IGZO (ZnInGaO4) [R3m], Si_Zn center, ordered model, q = +2, n_def = 1×10²⁰ cm⁻³, without phonon-carrier scattering by HSE06 (partly with r²SCAN force constants) + T-matrix and Boltzmann transport (remark: the same calculation in r2SCAN missed its lab check on dopants that give free carriers; the defect's scattering is probably a little low; the real, disordered material conducts heat much less well) → mean phonon-defect scattering rate (0.5 THz) 0.12 ns⁻¹, mean phonon-defect scattering rate (1 THz) 3.4 ns⁻¹